DFT results

According to PBEsol, BeCd$_{4}$Se$_{5}$ (R3m, #160) (remark: doubtful) has an average electronic part of the relative permittivity of 7.588, a mean phonon thermal conductivity κ$_{ph}$ at a temperature of 300 K of 1.870 W/(m K), a phonon thermal conductivity perpendicular to the c-axis at 300 K of 1.808 W/(m K), a c-axis κ$_{lat}$ at 300 K of 1.993 W/(m K), an isotopically pure lattice thermal conductivity κ$_{pure}$ at 300 K, averaged over x, y and z of 1.894 W/(m K) and a directionally averaged long-wavelength refractive index of 2.755.
At the PBEsol level, Cs2Rb2BeAsP (R3m) (+2.25% biaxial strain in the (0001) plane, other dimensions held) (remark: doubtful) shows an average electronic part of the relative permittivity of 4.906 and a directionally averaged long-wavelength refractive index of 2.215.
At the r2SCAN level, F$_{5}$K$_{2}$NaOTi (I4mm, #107) shows an average electronic part of the relative permittivity of 2.229, a directionally averaged long-wavelength refractive index of 1.493 and a n$_{e}$ − n$_{o}$ of 0.051.
According to r2SCAN+D3(BJ)-ATM, GaNa$_{3}$O$_{8}$P$_{2}$ (C2/m, #12) has an average electronic part of the relative permittivity of 2.625 and a directionally averaged long-wavelength refractive index of 1.620.
At the PBEsol level, Se$_{2}$TeZn$_{3}$ (Imm2, #44) (+3% biaxial (001) strain at constant perpendicular cell length) (remark: doubtful) shows an average electronic part of the relative permittivity of 8.339 and a directionally averaged long-wavelength refractive index of 2.888.
At the r2SCAN+D3(BJ) level, CdCl$_{3}$FKRb (Imm2, #44) shows an average electronic part of the relative permittivity of 2.580 and a directionally averaged long-wavelength refractive index of 1.606.
According to PBEsol, MoO$_{10}$Si$_{2}$W (P-1, #2) has an average electronic part of the relative permittivity of 5.188 and a directionally averaged long-wavelength refractive index of 2.278.
According to PBEsol, Ba$_{2}$CaO$_{9}$SrTa$_{2}$ (P-3m1, #164) has an average electronic part of the relative permittivity of 4.544, a directionally averaged long-wavelength refractive index of 2.132 and a n$_{e}$ − n$_{o}$ of -0.033.
At the PBEsol level, AlAsGa$_{4}$P$_{4}$ (Imm2, #44) ((010) plane strained biaxially by +0.8%) (remark: doubtful) shows an average electronic part of the relative permittivity of 10.70 and a directionally averaged long-wavelength refractive index of 3.272.
According to PBEsol, Be$_{4}$C$_{3}$N$_{8}$Si (C2, #5) has an average electronic part of the relative permittivity of 3.941 and a directionally averaged long-wavelength refractive index of 1.985.
According to PBEsol, Ca$_{2}$MgSe$_{3}$ (Immm, #71) has an average electronic part of the relative permittivity of 6.158 and a directionally averaged long-wavelength refractive index of 2.482.
At the r2SCAN level, LaMgNS (P4/mmm, #123) (remark: doubtful) shows an average electronic part of the relative permittivity of 6.947 and a directionally averaged long-wavelength refractive index of 2.636.
According to PBEsol, CuGeInS$_{4}$ (I-4, #82) ((100) plane strained biaxially by +3%) (remark: doubtful) has an average electronic part of the relative permittivity of 7.980 and a directionally averaged long-wavelength refractive index of 2.825.
According to PBEsol, CsF$_{7}$LuSc (Amm2, #38) has an average electronic part of the relative permittivity of 2.487 and a directionally averaged long-wavelength refractive index of 1.577.
At the PBEsol level, BaSe$_{4}$W (I4$_{1}$/amd, #141) (+2% biaxial (001) strain at constant perpendicular cell length) (remark: doubtful) shows an average electronic part of the relative permittivity of 5.589 and a directionally averaged long-wavelength refractive index of 2.364.
At the N12 level, As$_{2}$NbO$_{10}$Ta (Amm2, #38) shows an average electronic part of the relative permittivity of 3.746 and a directionally averaged long-wavelength refractive index of 1.936.